1. Bi₂O₂ClBr (space group #99): HSE06 (remark: doubtful: it relaxed to a cell whose proportions differ from the given one's by over 8%) calculated band gap 3.43 eV
2. ordered Ga₀.₂₅Al₀.₇₅Sb (space group #115): sX-LDA calculated band gap 1.13 eV
3. BaAs₃ (barium arsenide) (space group #12), biaxially strained by -0.8% in the (001) plane: PET-OMAD-S (machine-learned potential) (remark: without LO-TO splitting) top zone-centre optical mode 243 cm^-1
4. ScCuHfS₄ (scandium copper hafnium sulfide) (space group #74): AM05 (remark: doubtful: it includes the strain energy of another functional's geometry) ΔEf -1.38 eV per atom
5. Al₄P₂AsSb (space group #25), at 1 GPa: PBE0-1/3 calculated band gap 2.19 eV
6. La₃CuN₃ (lanthanum copper nitride) (space group #123): PBEsol bulk modulus B0 124 GPa
7. RbNaIn₂Br₄ (rubidium sodium indium bromide) (space group #10): MACE-MPA-0 (machine-learned potential) (remark: without LO-TO splitting) top zone-centre optical mode 109 cm^-1
8. La3YS6 (space group P3m1): PBEsol (remark: without LO-TO splitting) top zone-centre optical mode 294 cm^-1
9. Zn₄SSeTe₂ (space group #160): r2SCAN density 5.259 g/cc, mean nearest-neighbor separation 2.472 Å, lattice parameter a 4.126 Å, lattice constant c 40.35 Å, average distance from the Zn site to its 4 nearest neighbors 2.528 Å
10. TiMoSiGe₃ (space group #5), biaxially strained by -0.75% in the (010) plane: PBEsol cell volume per atom 14.6 Å3/atom
11. CuAgZnGeS4 (space group I-4): HSE06 density 4.476 g/cc, mean nearest-neighbor separation 2.305 Å, lattice parameter a 5.373 Å, lattice constant c 11.25 Å, mean interatomic distance between copper and its 4 nearest neighbouring atoms 2.329 Å, mean interatomic distance between silver and its 4 nearest neighbouring atoms 2.518 Å
12. YAsS₂ (space group #8): PET-MAD-S 1.6+D3(BJ) (machine-learned potential) bulk modulus B0 35 GPa